Calculated properties

Au4InSn2Sb (gold indium tin antimonide) (space group I4/mmm, tetragonal) was studied in GGA-PBEsol, where its theoretical band gap E_g equals 0.0 eV.
intermetallic Co2PdPtNi5 (space group P-1, triclinic) (P-1-ordered, unlike-pair fraction 100%) was studied in HSEsol, where its theoretical band gap E_g equals 0.0 eV.
Within sX-LDA, SrHOCl (space group P63mc) is found to have a theoretical band gap E_g of 6.0 eV.
Within DFT-LDA, TiCoGe (space group P-62m) is found to have a theoretical band gap E_g of 0.0 eV.
As measured, ZnS (P63mc) has a band gap of 3.91 eV (2H, 2 K, gap at Gamma). Within HSE, wurtzite ZnS (space group P63mc) is found to have a theoretical band gap E_g of 3.4 eV.
Within r2SCAN0, ZrSn2S4Se2 (space group C2/m) is found to have a theoretical band gap E_g of 2.0 eV.
Within HSE, ordered Ba0.5Sr0.5Ca2PAs (space group I4mm, tetragonal) is found to have a theoretical band gap E_g of 2.3 eV.
intermetallic Ir2PtNi (space group Pmm2, orthorhombic) was studied in GGA-PBEsol, where its theoretical band gap E_g equals 0.0 eV.
Co10CuPd (space group Cm) was studied in GGA-PBEsol, where its theoretical band gap E_g equals 0.0 eV.
A sheet of NbSnSe4 (niobium tin selenide) (strained +3% along both in-plane axes) was studied in DFT-LDA, where its theoretical band gap E_g equals 0.0 eV.
Within HSE, intermetallic YNi2Ga (space group P63/mmc, hexagonal) (ε_biax = -4.5% in the (0001) plane) is found to have a theoretical band gap E_g of 0.0 eV.
Within MVS, intermetallic Cu12Zn3Sn (space group P4/mmm, tetragonal) is found to have a theoretical band gap E_g of 0.0 eV.